compound & symmetry & case & functional & remark & result \\
\hline
NbW2Si6 & C222 & - & rev-vdW-DF2 & doubtful: it includes the strain energy of another functional's geometry & ΔE$_{f}$ -0.27 eV atom⁻¹ \\
HfTiSe2Te2 & P3m1 & - & PBEsol+DMFT & - & maximum PM-phase persistent d-shell moment 0.094 μB; largest instantaneous d-electron local moment 1.494 μB; quasiparticle mass renormalization 1.114 \\
sodium yttrium bismuth telluride Na$_{2}$YBiTe$_{4}$ & No. 10 & (100) biaxial strain, ε = -1% & GW (G₀W₀@r2SCAN) & - & calculated band gap 2.21 eV \\
NiAu2In & P4/mmm & - & PET-OMat-S (machine-learned potential) & - & Hill-averaged shear modulus G$_{H}$ 28.49 GPa; Hill Young's modulus E$_{H}$ 79.50 GPa; elastic stiffness coefficient c$_{11}$ 154.7 GPa; elastic stiffness coefficient c$_{12}$ 107.3 GPa; elastic stiffness coefficient c$_{13}$ 115.2 GPa; elastic stiffness coefficient c$_{33}$ 153.5 GPa \\
potassium bismuth fluoride K$_{2}$BiF$_{6}$ & No. 164 & - & HSE & - & mean atomic volume 17.2 Å³/atom \\
indium aluminum phosphide In$_{3}$Al$_{4}$P$_{7}$ & No. 160 & - & PET-OMat-S (machine-learned potential) & - & elastic stiffness coefficient c$_{44}$ 33.77 GPa; Hill-averaged Poisson ratio 0.274; H$_{V}$ (empirical estimate) 5.730 GPa; polycrystalline longitudinal sound velocity 5.955 km s⁻¹; shear sound speed (polycrystalline) 3.324 km s⁻¹; θ$_{D}$^el 386.8 K \\
Hf$_{2}$Mn$_{3}$Ga intermetallic & No. 166 & +1% (0001) biaxial strain, out-of-plane dimension fixed & DFT-LDA & - & DOS within ~0.2 eV of E$_{F}$ 1.044 states/eV per atom; strain energy per atom 4.037 meV/atom; average in-plane stress (σ$_{xx}$ + σ$_{yy}$)/2 (tensile > 0) 4.921 GPa \\
manganese cobalt arsenide MnCo$_{5}$As & No. 123 & - & MACE-MPA-0 (machine-learned potential) & - & mean atomic volume 12.0 Å³/atom \\
Sr2HgAs2 & Cmc21 & - & HSE & - & ΔE$_{f}$ -1.01 eV atom⁻¹ \\
TiTeH$_{2}$ & No. 8 & - & SCAN & - & calculated band gap 0.00 eV \\
strontium iron nitride SrFeN & No. 129 & - & r2SCAN+SOC & - & net magnetization 1.02 μB per atom \\
MgZn$_{3}$S$_{2}$Se$_{2}$ & No. 166 & cell parameters taken from MgCd$_{3}$S$_{2}$Se$_{2}$ & HSE & - & calculated band gap 0.38 eV \\
hafnium trisulphide (HfS$_{3}$) & No. 11 & uniaxial strain ∥ [100]: +3% & HSE06+D3 & - & mean atomic volume 21.0 Å³/atom \\
Ti3Ru & Immm & +2% biaxial strain in the (001) plane, other dimensions held & PET-MAD-S 1.6 (machine-learned potential) & - & lowest q = 0 optical phonon frequency ν$_{opt}$ (minus sign if imaginary) 170.5 1/cm \\
hafnium gallium antimonide Hf$_{2}$GaSb$_{3}$ & No. 115 & P = 6 GPa & GGA-PBEsol & without LO-TO splitting & highest Γ-point phonon frequency 223 1/cm \\
Li$_{2}$InAlSe$_{3}$S & No. 8 & - & GGA-PBEsol & - & ΔE$_{f}$ -0.98 eV atom⁻¹ \\